[the study of adsorption in HSE06 (starting from r2SCAN's structures)] cubic MgTi3N4(100) surface (space group Pm-3m) (remark: on one of two sides that nearly tie): HSE06 adsorption energy of O = -0.019 eV
[the study of adsorption in HSE06 (starting from r2SCAN+rVV10's structures)] tetragonal Ga2SiSe(110) surface (space group I-42d): HSE06 adsorption energy of O = -0.09 eV, HSE06 adsorption energy of S = -0.38 eV, HSE06 adsorption energy of O relative to that of S = 0.29 eV
[the study of adsorption in HSE06 (starting from r2SCAN's structures)] monoclinic Y3RuGe3(20-1) surface (space group C2/m): HSE06 adsorption energy of O = -1.316 eV
[the study of adsorption in HSE06 (starting from r2SCAN's structures)] trigonal TiNb3Al2C2(10-10) surface (space group P3m1): HSE06 adsorption energy of O = -2.399 eV
[the study of adsorption in HSE06 (starting from r2SCAN+rVV10's structures)] chalcopyrite ZnSiAs2(110) surface: HSE06 adsorption energy of O = 0.35 eV, HSE06 adsorption energy of S = -0.15 eV, HSE06 adsorption energy of O relative to that of S = 0.50 eV
[the study of adsorption in HSE06 (starting from r2SCAN's structures)] monoclinic TiNb2C2(10-1) surface (space group C2/c): HSE06 adsorption energy of O = -2.71 eV
[the study of adsorption in HSE06 (starting from r2SCAN's structures)] orthorhombic BaTiO3(010) surface (space group Amm2): HSE06 adsorption energy of O = 2.99 eV
[the study of adsorption in HSE06 (starting from r2SCAN's structures)] Sc2OsPb (space group P4/mmm), (001) surface: HSE06 adsorption energy of O = -2.245 eV
[the study of adsorption in HSE06 (starting from r2SCAN's structures)] hexagonal Hf2AgN(0001) surface (space group P63/mmc): HSE06 adsorption energy of O = -3.24 eV, HSE06 adsorption energy of S = -3.59 eV, HSE06 adsorption energy of O relative to that of S = 0.351 eV
[the study of adsorption in HSE06 (starting from r2SCAN's structures)] tetragonal W2AlSi3(001) surface (space group P4mm): HSE06 adsorption energy of O = -1.084 eV
[the study of adsorption in HSE06 (starting from r2SCAN+rVV10's structures)] Ag3BiSe4 (space group C2/m), (001) surface (remark: on one of two sides that nearly tie): HSE06 adsorption energy of O = 1.99 eV, HSE06 adsorption energy of O relative to that of S = 1.83 eV
[the study of adsorption in HSE06 (starting from r2SCAN+rVV10's structures)] rhombohedral ordered GeTe0.75S0.25(11-20) surface (space group R3m): HSE06 adsorption energy of O = 1.20 eV, HSE06 adsorption energy of S = 0.52 eV, HSE06 adsorption energy of O relative to that of S = 0.68 eV
[the study of adsorption in HSE06 (starting from r2SCAN's structures)] rocksalt ScN(100) surface (space group Fm-3m): HSE06 adsorption energy of O = 1.296 eV
[the study of adsorption in HSE06 (starting from r2SCAN's structures)] ThPt2Al2 (space group P4/nmm), (112) surface: HSE06 adsorption energy of O = -2.396 eV
[the study of adsorption in HSE06 (starting from r2SCAN's structures)] orthorhombic CaGa2Se4(112) surface (space group Fddd): HSE06 adsorption energy of O = 1.50 eV, HSE06 adsorption energy of S = 0.58 eV, HSE06 adsorption energy of O relative to that of S = 0.93 eV
[the study of adsorption in HSE06 (starting from r2SCAN+rVV10's structures)] BaAg2SiS4 (space group I222), (010) surface: HSE06 adsorption energy of O = 1.41 eV, HSE06 adsorption energy of S = 0.68 eV, HSE06 adsorption energy of O relative to that of S = 0.73 eV
[the study of adsorption in HSE06 (starting from r2SCAN's structures)] rhombohedral Hf3Al4C6(0001) surface (space group R-3m): HSE06 adsorption energy of O = 1.235 eV
[the study of adsorption in HSE06 (starting from r2SCAN+rVV10's structures)] Cu2TiSe3 (space group C2/m), (20-1) surface: HSE06 adsorption energy of O = 1.16 eV, HSE06 adsorption energy of S = 1.01 eV, HSE06 adsorption energy of O relative to that of S = 0.14 eV
[the study of adsorption in HSE06 (starting from r2SCAN's structures)] orthorhombic Ca6Pd5(001) surface (space group Immm), slab: large: HSE06 adsorption energy of O = -1.76 eV
[the study of adsorption in HSE06 (starting from r2SCAN+rVV10's structures)] tetragonal Ag2CdSnTe4(001) surface (space group I-42m): HSE06 adsorption energy of O = 2.03 eV, HSE06 adsorption energy of S = 1.00 eV, HSE06 adsorption energy of O relative to that of S = 1.03 eV